Relaxed structures from a DFT study of interstitial O near the interface of orthorhombic Hf0.5Zr0.5O2(100) on amorphous SiO2

They can include metastable forms and reference structures, such as a clean host or a free molecule. Learned potentials proposed many of the starting structures, and made any amorphous part.

A periodic cell (Hf25O175Si37Zr25, charge +1, net moment 1 μB), relaxed in r2SCAN:
262
Lattice="11.3069 0 0 0.0483 11.343 0 0 0 25.8547" pbc="T T T"
O 2.834 5.961 0.047
O 9.696 7.99 0.006
O 11.18 10.249 0.05
O 6.744 1.083 0.173
O 0.398 6.809 0.215
O 4.687 7.784 0.221
O 9.317 1.894 0.293
O 7.161 8.802 0.287
O 2.444 10.808 0.3
O 4.872 4.167 0.42
Zr 2.427 1.858 0.974
Zr 9.108 4.133 0.955
Hf 1.077 4.982 0.962
Zr 4.613 5.924 1.249
Zr 11.329 8.58 1.206
Zr 6.87 10.723 1.285
Hf 10.482 0.61 1.441
Hf 5.909 2.812 1.358
Hf 8.228 7.407 1.391
Hf 3.653 9.546 1.38
O 8.818 10.733 1.722
O 4.267 1.588 1.793
O 10.918 3.698 1.84
O 6.555 6.24 1.826
O 1.966 8.439 1.757
O 7.696 3.342 2.429
O 2.031 3.43 2.449
O 0.967 1.089 2.474
O 5.383 10.138 2.496
O 3.196 5.613 2.602
O 8.875 5.636 2.58
O 9.922 7.938 2.555
O 6.515 1.06 2.747
O 4.198 7.959 2.747
O 11.061 10.24 2.691
O 0.693 6.183 2.878
O 5.298 4.023 3.026
O 7.512 8.675 2.987
O 3.048 10.738 3.022
O 9.806 1.62 3.11
Zr 0.272 2.87 3.635
Zr 2.436 7.341 3.634
Zr 4.688 0.585 3.699
Zr 7.057 5.131 3.655
Zr 9.288 9.706 3.734
Hf 7.981 1.842 4.029
Hf 3.442 4.105 4.009
Hf 10.304 6.323 4.018
Hf 5.705 8.601 4.035
Hf 1.255 10.915 4.012
O 3.503 2.016 4.455
O 10.347 4.263 4.506
O 5.85 6.545 4.486
O 1.269 8.814 4.459
O 8.102 11.119 4.522
O 0.516 1.305 5.045
O 7.311 3.582 5.064
O 2.776 5.834 5.093
O 9.591 8.11 5.061
O 5.079 10.366 5.067
O 1.694 3.577 5.234
O 8.492 5.848 5.224
O 6.179 1.323 5.32
O 3.973 8.097 5.307
O 10.751 10.4 5.274
O 4.689 4.267 5.718
O 0.222 6.543 5.688
O 6.993 8.837 5.706
O 2.496 11.1 5.71
O 9.18 2.031 5.764
Zr 2.323 1.827 6.311
Zr 9.119 4.104 6.319
Zr 4.592 6.359 6.316
Zr 0.096 8.645 6.287
Zr 6.874 10.922 6.321
Hf 10.38 0.651 6.636
Hf 8.147 7.436 6.618
Hf 3.671 9.7 6.642
Hf 5.867 2.91 6.682
Hf 1.375 5.151 6.666
O 6.451 6.245 7.116
O 1.942 8.576 7.126
O 4.159 1.747 7.186
O 10.969 3.991 7.162
O 8.703 10.842 7.175
O 0.847 1.142 7.606
O 9.922 7.965 7.646
O 7.64 3.452 7.73
O 3.153 5.676 7.692
O 5.435 10.247 7.685
O 11.053 10.233 7.837
O 2.011 3.408 7.946
O 8.8 5.706 7.855
O 4.292 7.999 7.889
O 6.552 1.176 7.975
O 0.763 6.279 8.34
O 7.537 8.565 8.345
O 9.784 1.768 8.426
O 5.247 3.971 8.425
O 3.083 10.835 8.385
Zr 6.96 5.239 8.941
Zr 2.521 7.448 8.905
Zr 9.236 9.751 8.911
Zr 4.773 0.657 8.989
Zr 0.197 2.903 8.974
Hf 10.231 6.439 9.204
Hf 1.236 10.838 9.162
Hf 5.719 8.72 9.317
Hf 7.952 1.945 9.371
Hf 3.436 4.053 9.377
O 5.707 6.623 9.693
O 1.216 8.78 9.652
O 10.322 4.372 9.829
O 3.546 1.984 10.001
O 8.298 11.291 9.974
O 0.652 1.23 10.114
O 9.624 8.172 10.248
O 2.738 5.841 10.27
O 5.163 10.479 10.28
O 7.315 3.718 10.423
O 8.426 5.996 10.418
O 10.73 10.4 10.379
O 6.203 1.471 10.639
O 1.618 3.56 10.646
O 3.908 8.223 10.56
O 11.33 6.563 11.032
O 7.041 8.968 10.956
O 4.676 4.315 11.061
O 2.262 10.842 11.134
O 9.18 2.22 11.153
Zr 2.195 1.557 11.54
Zr 9.053 4.297 11.519
Zr 4.464 6.425 11.475
Zr 0.16 8.688 11.473
Hf 10.012 0.425 11.69
Zr 6.758 10.975 11.709
Hf 1.242 5.279 11.881
Hf 8.257 7.579 11.862
Hf 5.912 3.057 12.132
O 6.4 6.407 12.168
O 1.859 8.238 12.297
Hf 3.377 9.532 12.34
O 10.878 4.001 12.532
O 0.29 1.488 12.611
O 8.485 11.125 12.613
O 3.022 5.811 12.859
O 9.912 8.203 12.901
O 3.488 0.962 12.981
O 8.791 5.826 13.015
O 10.998 10.347 12.968
O 5.204 10.387 13.122
O 6.098 1.278 13.156
O 7.457 3.827 13.236
O 4.629 7.768 13.203
O 1.898 3.273 13.298
Si 0.283 2.871 13.429
O 7.31 8.314 13.549
O 4.532 3.415 13.585
Si 6.122 7.267 13.59
Si 4.815 0.502 13.813
O 0.811 5.859 13.801
Si 10.359 9.295 14.045
Si 7.817 5.168 14.164
O 2.722 9.868 14.197
Si 3.169 3.502 14.412
Si 2.291 6.121 14.353
O 6.496 6.044 14.63
O 0.33 8.716 14.829
O 10.999 2.634 14.862
O 2.899 4.879 15.203
O 2.564 7.441 15.213
Si 1.898 8.923 15.202
O 9.226 9.615 15.152
O 4.776 0.66 15.437
O 2.871 2.333 15.494
O 8.692 4.957 15.496
O 0.348 0.232 15.979
Si 11.047 1.706 16.187
Si 4.113 1.819 16.393
O 9.529 7.334 16.414
O 5.073 3.138 16.543
O 9.503 1.523 16.618
Si 9.224 8.919 16.634
Si 9.43 5.75 16.715
O 1.808 9.523 16.722
O 10.826 4.981 17.013
Si 0.556 10.449 17.164
O 0.56 2.577 17.272
O 7.515 3.063 17.339
O 7.798 9.111 17.432
O 10.466 9.63 17.421
Si 6.053 3.578 17.754
O 3.685 1.398 17.904
Si 8.713 2.15 17.877
Si 11.122 3.774 18.069
O 6.117 5.161 18.119
O 8.671 5.574 18.115
O 0.869 11.275 18.523
O 8.081 0.938 18.722
O 9.776 3.08 18.69
Si 7.086 8.888 18.903
Si 7.358 5.793 18.991
O 5.566 2.77 19.069
O 0.771 4.29 19.236
O 5.472 9.044 19.192
O 7.317 7.356 19.323
Si 4.267 1.858 19.366
O 1.321 6.882 19.646
O 7.803 9.929 19.911
Si 8.448 0.036 20.004
Si 0.318 10.919 20
O 10.071 11.222 20.119
O 4.724 0.546 20.166
O 0.557 9.346 20.172
Si 1.163 5.404 20.299
O 3.313 2.671 20.415
O 7.483 4.997 20.385
O 3.095 8.717 20.436
Si 1.573 8.188 20.581
Si 4.704 8.793 20.621
O 2.578 5.077 20.992
O 0.997 0.455 21.127
O 5.072 4.422 21.25
O 7.963 0.831 21.3
O 5.201 7.439 21.366
Si 3.572 3.91 21.459
O 0.055 5.477 21.496
Si 4.687 0.158 21.742
Si 6.609 4.605 21.679
O 5.092 9.937 21.705
O 1.116 7.786 22.098
O 7.204 3.233 22.261
O 3.252 0.395 22.394
Si 7.227 1.639 22.448
Si 1.679 0.645 22.559
O 5.734 1.044 22.6
Si 0.393 6.468 22.73
O 6.624 5.795 22.792
Si 5.511 6.97 22.878
O 3.404 3.626 23.058
O 1.392 2.122 23.17
O 4.173 6.38 23.593
O 1.563 5.83 23.671
O 10.404 6.71 23.652
O 3.19 8.958 23.722
O 1.157 10.929 23.662
O 8.099 1.402 23.8
O 6.064 8.185 23.817
Si 2.51 2.821 24.148
Si 2.805 6.535 24.404
O 2.446 8.224 24.559
O 3.309 1.709 24.995
Si 7.939 1.917 25.292
Si 10.198 6.453 25.255
Si 5.759 8.716 25.297
Si 1.118 11.084 25.253
O 1.872 3.559 25.514
O 7.437 3.419 25.648
O 10.691 4.812 25.553
O 5.183 10.178 25.731
O 0.61 1.206 25.812
O 8.645 5.907 25.809

A periodic cell (Hf25O175Si37Zr25, charge +1, net moment 1 μB), relaxed in r2SCAN:
262
Lattice="11.3069 0 0 0.0483 11.343 0 0 0 25.8547" pbc="T T T"
O 0.578 6.953 0.011
O 9.735 7.921 0.06
O 11.172 10.266 0.068
O 6.681 1.102 0.174
O 2.794 6.025 0.17
O 4.837 7.701 0.198
O 9.261 1.928 0.318
O 7.233 8.834 0.279
O 4.821 4.165 0.418
O 2.429 11.009 0.415
Zr 2.376 1.863 0.955
Zr 9.058 4.15 0.978
Hf 1.11 4.979 1.109
Zr 11.326 8.618 1.233
Hf 3.53 9.412 1.159
Zr 4.584 5.9 1.28
Zr 6.815 10.726 1.271
Hf 10.44 0.634 1.442
Hf 5.853 2.815 1.368
Hf 8.196 7.388 1.41
O 8.77 10.757 1.732
O 4.207 1.63 1.801
O 10.869 3.643 1.837
O 6.545 6.217 1.844
O 1.864 8.473 1.968
O 7.646 3.346 2.437
O 5.304 10.105 2.405
O 0.911 1.098 2.477
O 1.964 3.439 2.462
O 3.114 5.602 2.641
O 8.855 5.633 2.57
O 9.886 7.958 2.562
O 6.449 1.045 2.747
O 4.161 7.922 2.676
O 11.019 10.248 2.69
O 0.6 6.188 2.814
O 5.243 4.059 3.016
O 7.467 8.667 2.976
O 3 10.713 3.015
O 9.748 1.609 3.131
Zr 4.585 0.538 3.646
Zr 0.201 2.848 3.652
Zr 7.012 5.133 3.666
Zr 2.443 7.37 3.681
Zr 9.248 9.718 3.731
Hf 7.913 1.829 4.034
Hf 3.397 4.095 4.035
Hf 10.256 6.337 4.031
Hf 5.648 8.608 3.981
Hf 1.234 10.901 3.998
O 3.461 2.009 4.455
O 10.301 4.274 4.508
O 5.785 6.545 4.473
O 1.222 8.815 4.512
O 8.048 11.11 4.522
O 0.48 1.29 5.05
O 5.042 10.352 5.036
O 7.263 3.579 5.069
O 2.73 5.823 5.124
O 9.543 8.114 5.066
O 1.646 3.569 5.243
O 8.442 5.854 5.212
O 6.146 1.315 5.336
O 3.909 8.097 5.266
O 10.693 10.4 5.274
O 4.652 4.265 5.723
O 0.182 6.538 5.681
O 6.932 8.822 5.684
O 2.466 11.103 5.708
O 9.142 2.035 5.76
Zr 2.284 1.822 6.309
Zr 9.078 4.103 6.316
Zr 4.553 6.359 6.312
Zr 0.054 8.653 6.291
Zr 6.828 10.91 6.308
Hf 10.34 0.651 6.63
Hf 8.098 7.444 6.611
Hf 3.629 9.701 6.633
Hf 5.831 2.898 6.684
Hf 1.337 5.147 6.675
O 6.41 6.238 7.108
O 1.909 8.577 7.133
O 4.116 1.752 7.192
O 10.925 3.99 7.163
O 8.659 10.844 7.17
O 0.807 1.142 7.612
O 9.874 7.967 7.647
O 7.603 3.449 7.731
O 3.121 5.673 7.704
O 5.385 10.249 7.673
O 8.759 5.707 7.845
O 11.016 10.235 7.835
O 4.261 7.996 7.87
O 6.508 1.177 7.986
O 1.968 3.412 7.953
O 0.727 6.29 8.336
O 7.492 8.574 8.332
O 9.745 1.766 8.427
O 5.212 3.969 8.431
O 3.043 10.835 8.38
Zr 6.92 5.239 8.936
Zr 2.49 7.451 8.901
Zr 9.194 9.759 8.905
Zr 4.73 0.66 8.988
Zr 0.156 2.903 8.975
Hf 10.189 6.446 9.194
Hf 1.198 10.847 9.16
Hf 5.681 8.724 9.312
Hf 7.912 1.948 9.369
Hf 3.4 4.057 9.38
O 5.671 6.627 9.69
O 1.188 8.789 9.65
O 10.285 4.38 9.819
O 3.507 1.987 10.002
O 8.256 11.295 9.969
O 0.611 1.234 10.125
O 9.588 8.18 10.242
O 2.704 5.848 10.276
O 5.132 10.484 10.274
O 7.279 3.724 10.425
O 8.389 6.005 10.406
O 10.691 10.406 10.369
O 3.876 8.226 10.558
O 6.168 1.478 10.651
O 1.584 3.568 10.653
O 7.008 8.973 10.947
O 11.294 6.57 11.023
O 9.154 2.23 11.145
O 4.642 4.319 11.068
O 2.235 10.852 11.136
Zr 2.162 1.568 11.544
Zr 9.024 4.306 11.505
Zr 4.435 6.426 11.478
Zr 0.127 8.694 11.46
Hf 9.991 0.44 11.681
Zr 6.729 10.982 11.706
Hf 1.212 5.298 11.882
Hf 8.228 7.589 11.851
Hf 5.885 3.065 12.141
O 6.373 6.408 12.168
O 1.822 8.242 12.298
Hf 3.34 9.532 12.335
O 10.852 4.022 12.518
O 0.258 1.507 12.621
O 8.461 11.137 12.602
O 2.989 5.832 12.867
O 9.884 8.218 12.893
O 10.983 10.36 12.948
O 3.458 0.991 12.988
O 8.772 5.84 12.995
O 5.163 10.397 13.11
O 6.067 1.286 13.17
O 7.442 3.836 13.238
O 4.605 7.769 13.21
O 1.869 3.292 13.311
Si 0.251 2.898 13.426
O 7.283 8.325 13.539
O 4.511 3.443 13.596
Si 6.102 7.271 13.589
Si 4.779 0.507 13.813
O 0.777 5.878 13.807
Si 10.335 9.319 14.026
Si 7.815 5.179 14.153
O 2.694 9.882 14.196
Si 3.146 3.526 14.418
Si 2.256 6.146 14.361
O 6.5 6.055 14.634
O 0.297 8.75 14.834
O 10.944 2.688 14.854
O 9.194 9.651 15.121
O 2.872 4.904 15.21
O 2.517 7.467 15.23
Si 1.862 8.957 15.213
O 4.731 0.64 15.44
O 2.865 2.36 15.508
O 8.727 4.975 15.466
O 0.342 0.288 15.926
Si 11.05 1.762 16.177
Si 4.098 1.815 16.396
O 9.534 7.374 16.389
O 5.11 3.093 16.536
Si 9.206 8.957 16.6
O 9.529 1.546 16.666
Si 9.46 5.786 16.674
O 1.765 9.586 16.727
O 10.866 5.052 17.018
Si 0.511 10.529 17.138
O 0.586 2.651 17.231
O 7.541 3.038 17.408
O 7.768 9.129 17.384
O 10.425 9.699 17.393
Si 6.064 3.549 17.755
O 3.667 1.421 17.919
Si 8.773 2.171 17.944
Si 11.17 3.834 18.062
O 6.105 5.145 18.064
O 8.672 5.585 18.05
O 0.698 0.106 18.463
O 9.835 3.14 18.708
O 8.211 0.958 18.835
Si 7.354 5.784 18.909
Si 7.084 8.885 18.858
O 5.562 2.774 19.086
O 0.826 4.319 19.243
O 7.294 7.342 19.249
O 5.479 9.067 19.195
Si 4.26 1.864 19.383
O 1.359 6.894 19.645
O 0.824 9.434 19.909
O 7.841 9.882 19.874
Si 0.381 10.968 19.964
Si 8.569 11.303 20.059
O 4.696 0.532 20.165
O 10.127 11.066 20.246
O 7.508 4.956 20.281
Si 1.242 5.423 20.311
O 3.349 2.689 20.462
Si 1.609 8.217 20.546
O 3.185 8.586 20.581
Si 4.781 8.791 20.651
O 2.691 5.133 20.95
O 1.055 0.467 21.124
O 5.147 4.409 21.35
O 5.426 7.46 21.347
O 7.999 0.661 21.393
Si 3.619 3.941 21.489
O 0.174 5.488 21.545
Si 6.724 4.538 21.613
Si 4.7 0.166 21.749
O 5.14 9.947 21.732
O 0.885 7.97 21.99
O 7.347 3.163 22.139
O 3.278 0.382 22.426
Si 7.27 1.589 22.447
Si 1.708 0.662 22.579
O 5.74 1.094 22.571
O 6.885 5.742 22.718
Si 0.348 6.606 22.704
Si 5.864 6.973 22.8
O 3.361 3.714 23.075
O 1.407 2.144 23.164
O 4.48 6.293 23.593
O 10.303 6.699 23.6
O 1.549 6.245 23.719
O 1.21 10.936 23.686
O 8.084 1.402 23.834
O 3.669 7.346 23.771
O 6.284 8.156 23.806
Si 2.486 2.888 24.164
O 3.302 1.777 24.991
Si 2.114 7.093 25.007
Si 10.126 6.46 25.205
Si 7.887 1.936 25.315
O 2.377 8.656 25.327
Si 5.85 8.683 25.273
Si 1.12 11.098 25.277
O 1.817 3.608 25.519
O 5.192 10.123 25.617
O 7.389 3.44 25.653
O 10.702 4.963 25.712
O 8.566 5.907 25.746
O 0.544 1.228 25.782

A periodic cell (Hf25O175Si37Zr25, charge +2), relaxed in r2SCAN:
262
Lattice="11.3069 0 0 0.0483 11.343 0 0 0 25.8547" pbc="T T T"
O 2.844 5.935 0.037
O 9.702 7.994 0.028
O 11.171 10.236 0.067
O 6.736 1.089 0.181
O 0.431 6.839 0.19
O 4.617 7.782 0.171
O 9.313 1.906 0.301
O 7.133 8.785 0.288
O 2.442 10.767 0.275
O 4.875 4.194 0.414
Zr 2.409 1.873 1.003
Zr 9.095 4.145 0.966
Hf 1.071 5.001 1.018
Zr 11.328 8.578 1.248
Zr 4.615 5.928 1.287
Zr 6.862 10.73 1.298
Hf 5.898 2.826 1.36
Hf 8.219 7.415 1.406
Hf 3.647 9.57 1.413
Hf 10.467 0.615 1.455
O 8.805 10.741 1.724
O 4.252 1.61 1.802
O 10.909 3.713 1.849
O 6.547 6.262 1.827
O 1.974 8.442 1.754
O 7.677 3.358 2.431
O 0.956 1.096 2.482
O 2.011 3.438 2.459
O 5.377 10.154 2.514
O 3.142 5.622 2.584
O 8.861 5.647 2.583
O 9.905 7.948 2.576
O 6.501 1.076 2.75
O 4.207 7.956 2.739
O 11.046 10.249 2.703
O 0.662 6.212 2.862
O 5.273 4.075 3.006
O 7.499 8.692 2.985
O 3.034 10.755 3.026
O 9.792 1.632 3.113
Zr 4.684 0.601 3.72
Zr 0.251 2.876 3.656
Zr 7.05 5.143 3.671
Zr 2.441 7.359 3.653
Zr 9.275 9.716 3.755
Hf 7.968 1.852 4.04
Hf 3.427 4.117 4.02
Hf 10.287 6.336 4.038
Hf 1.24 10.926 4.031
Hf 5.703 8.615 4.051
O 3.496 2.035 4.46
O 10.334 4.275 4.511
O 5.842 6.559 4.489
O 1.257 8.823 4.454
O 8.088 11.131 4.527
O 0.502 1.315 5.054
O 7.296 3.593 5.066
O 2.768 5.844 5.09
O 9.577 8.12 5.075
O 5.067 10.379 5.079
O 1.681 3.588 5.239
O 8.482 5.857 5.231
O 6.167 1.334 5.324
O 3.958 8.108 5.301
O 10.743 10.408 5.284
O 4.679 4.278 5.716
O 0.217 6.554 5.687
O 6.986 8.848 5.71
O 2.488 11.112 5.713
O 9.169 2.041 5.766
Zr 2.312 1.839 6.325
Zr 9.106 4.111 6.335
Zr 4.582 6.369 6.326
Zr 0.085 8.654 6.303
Zr 6.862 10.935 6.338
Hf 8.135 7.445 6.635
Hf 10.367 0.661 6.653
Hf 5.852 2.921 6.695
Hf 1.363 5.16 6.678
Hf 3.661 9.711 6.655
O 6.44 6.251 7.119
O 1.933 8.585 7.126
O 4.148 1.756 7.193
O 10.957 4.001 7.167
O 8.693 10.849 7.18
O 0.838 1.15 7.615
O 7.628 3.459 7.734
O 3.142 5.686 7.692
O 9.914 7.971 7.654
O 5.426 10.254 7.695
O 11.042 10.242 7.845
O 8.789 5.714 7.862
O 4.283 8.007 7.89
O 6.54 1.185 7.98
O 2 3.418 7.952
O 0.754 6.289 8.343
O 7.527 8.571 8.35
O 9.772 1.778 8.429
O 5.234 3.98 8.429
O 3.073 10.843 8.389
Zr 2.514 7.453 8.914
Zr 9.226 9.757 8.924
Zr 4.764 0.662 9.004
Zr 0.188 2.91 8.987
Zr 6.95 5.246 8.953
Hf 10.222 6.445 9.215
Hf 1.227 10.847 9.173
Hf 5.71 8.726 9.329
Hf 7.942 1.951 9.382
Hf 3.426 4.056 9.392
O 5.697 6.629 9.698
O 1.21 8.787 9.654
O 10.313 4.38 9.835
O 3.534 1.989 10.009
O 8.287 11.297 9.977
O 0.637 1.238 10.125
O 2.73 5.847 10.275
O 9.616 8.178 10.255
O 5.15 10.485 10.293
O 7.305 3.724 10.428
O 8.418 6.002 10.425
O 10.721 10.405 10.385
O 6.194 1.475 10.648
O 3.9 8.227 10.564
O 1.609 3.566 10.655
O 11.325 6.57 11.036
O 7.034 8.974 10.96
O 4.668 4.319 11.07
O 2.252 10.849 11.139
O 9.173 2.226 11.156
Zr 9.043 4.303 11.526
Zr 4.456 6.429 11.485
Zr 0.157 8.693 11.477
Zr 2.185 1.562 11.552
Hf 10.009 0.432 11.697
Zr 6.752 10.979 11.721
Hf 1.234 5.287 11.891
Hf 8.252 7.586 11.871
Hf 5.901 3.06 12.145
O 6.393 6.414 12.175
O 1.855 8.243 12.304
Hf 3.372 9.539 12.343
O 10.869 4.01 12.538
O 0.28 1.496 12.622
O 8.482 11.129 12.618
O 3.016 5.815 12.868
O 9.912 8.208 12.907
O 3.481 0.965 12.989
O 8.786 5.833 13.021
O 11 10.353 12.97
O 5.198 10.39 13.13
O 6.09 1.282 13.168
O 7.45 3.833 13.241
O 4.622 7.774 13.209
O 1.889 3.279 13.308
Si 0.273 2.88 13.437
O 4.523 3.418 13.597
Si 6.116 7.275 13.597
O 7.304 8.322 13.555
Si 4.807 0.503 13.823
O 0.804 5.867 13.811
Si 10.361 9.303 14.046
Si 7.81 5.174 14.166
O 2.722 9.875 14.204
Si 3.159 3.506 14.422
Si 2.286 6.125 14.362
O 6.494 6.052 14.638
O 0.329 8.729 14.841
O 10.986 2.646 14.87
O 2.889 4.882 15.215
O 2.561 7.444 15.223
Si 1.9 8.928 15.205
O 9.229 9.626 15.153
O 4.762 0.657 15.448
O 2.859 2.336 15.506
O 8.693 4.956 15.496
O 0.346 0.237 15.978
Si 11.04 1.71 16.186
Si 4.099 1.817 16.4
O 9.544 7.337 16.407
O 9.5 1.521 16.631
O 5.065 3.131 16.554
Si 9.235 8.921 16.627
Si 9.434 5.755 16.705
O 1.812 9.527 16.731
O 10.83 4.988 17.02
Si 0.556 10.454 17.157
O 0.555 2.575 17.278
O 7.508 3.06 17.359
O 7.811 9.104 17.43
O 10.47 9.634 17.428
Si 6.043 3.576 17.76
O 3.672 1.403 17.918
Si 8.71 2.15 17.888
Si 11.115 3.772 18.064
O 6.107 5.163 18.112
O 8.669 5.586 18.104
O 0.872 11.277 18.523
O 8.086 0.938 18.741
O 9.773 3.086 18.699
Si 7.112 8.884 18.897
Si 7.353 5.79 18.974
O 5.552 2.782 19.087
O 0.768 4.285 19.24
O 5.497 9.068 19.187
O 7.307 7.35 19.33
Si 4.257 1.862 19.377
O 1.355 6.883 19.617
O 7.833 9.912 19.916
Si 8.452 0.03 20.017
Si 0.318 10.93 19.994
O 0.545 9.337 20.147
O 10.079 11.233 20.149
O 4.702 0.546 20.182
Si 1.187 5.403 20.273
O 3.312 2.673 20.444
O 7.48 4.974 20.359
O 3.121 8.742 20.401
Si 1.612 8.218 20.475
Si 4.74 8.809 20.607
O 2.577 5.082 21.006
O 1.026 0.417 21.136
O 7.951 0.803 21.32
O 5.072 4.43 21.301
O 5.198 7.445 21.357
Si 3.573 3.909 21.485
O 0.05 5.56 21.453
Si 6.63 4.597 21.668
O 5.083 9.937 21.721
Si 4.684 0.165 21.758
O 1.145 7.822 22.072
O 7.222 3.227 22.254
O 3.255 0.365 22.438
Si 7.23 1.635 22.459
Si 1.68 0.627 22.579
O 5.726 1.058 22.609
Si 0.385 6.454 22.739
O 6.693 5.816 22.756
Si 5.563 6.964 22.853
O 3.364 3.644 23.085
O 2.584 8.535 23.134
O 1.383 2.103 23.18
O 1.603 5.848 23.612
O 4.239 6.323 23.566
O 10.426 6.732 23.661
O 1.156 10.905 23.679
O 8.096 1.402 23.812
O 6.013 8.207 23.804
Si 2.486 2.808 24.174
O 2.452 8.153 24.348
Si 2.89 6.405 24.389
O 3.294 1.705 25.017
Si 7.934 1.923 25.303
Si 10.207 6.468 25.281
Si 5.733 8.716 25.304
Si 1.101 11.076 25.272
O 1.851 3.565 25.526
O 10.7 4.841 25.575
O 7.431 3.426 25.65
O 5.167 10.179 25.74
O 0.605 1.199 25.823
O 8.644 5.918 25.807
